{"compound": "amorphous InGaZnO4 of low density (5.24 g/cm³)", "system": "In atom (bonded to 6 O; 3.82 Å from the defect) at an O vacancy (charge 0; the missing O was bonded to 2 In and 1 Zn; nearest metals In at 1.6 Å, In at 1.7 Å, Zn at 2.2 Å, Ga at 3.2 Å and Zn at 3.3 Å)", "method": "LAK on r²SCAN geometries", "remark": "such values missed their lab check, which had only other elements; a learned potential made the glass", "indium-115 quadrupolar coupling C_Q [MHz]": 89}